formula  space group  system  functional  remark  result
cubic Nb₃CrC₄  Pm3̄m  -1% biaxial strain in the (001) plane  LDA (VWN)  -  near-Fermi-level density of states (DOS, window half-width ≈ 0.2 eV) 0.437 states/eV per atom; spin polarization near EF 15.11 %; largest local spin magnetic moment μ_spin 1.791 Bohr magnetons
orthorhombic Ta₆AgAu₃  Amm2  -  EAM (force field)  doubtful: it relaxed to a cell whose proportions differ from the given one's by over 8%  polycrystalline transverse sound velocity 1.653 km s⁻¹; Debye temperature (elastic) 210.7 K
Cu2FeBr4  I-42m  -  BEEF-vdW  -  formation energy per atom -0.52 eV atom⁻¹
Zr2PSeS  P2/m  -  rVV10  -  near-Fermi-level density of states (DOS, window half-width ≈ 0.4 eV) 0.339 states/eV per atom; isotropic shear modulus μ (Hill approximation) 29.52 GPa; polycrystalline Young's modulus (Hill) 74.33 GPa; maximum phonon frequency at Γ (simulation cell) 364.4 1/cm; mixing energy relative to Zr₂PS₂ and Zr₂PSe₂ in the R3̄m structure 0.382 meV per atom; Poisson's ratio νH in the Hill approximation 0.259